Simulation summary

Ca4PtAg2 [R-3m, #166] was studied in r²SCAN, where its real part of the dielectric function at 633 nm equals -6.2 and its imaginary part of the dielectric constant at a wavelength of 633 nm equals 6.8.